Computed values

When a 2D sheet of Bi$_2$Te$_2$Se (R-3m) (2-layer) is calculated with PBE+D3(BJ), the computed lowest direct band-gap energy E$_{dir}$ is 0.570 eV. When bulk Bi2Te2Se (R-3m) is measured, the band gap is 0.29 eV (maximum of Bi2Te3-Bi2Se3 solid solutions, near this composition).
We ran r2SCAN on the (11-20) facet of Zn$_2$BeS$_3$ (P3m1) (5.5 Å thick film) and found that its computed lowest direct band-gap energy E$_{dir}$ is 3.110 eV.